First-principles data

Mg3Y3CuGe2 (space group P-62m, #189) by PBEsol -> V/N 20.9 Å^3/atom
Mg3Au2Ag2 (space group R-3m, #166) by r2SCAN -> V/N 17.7 Å^3/atom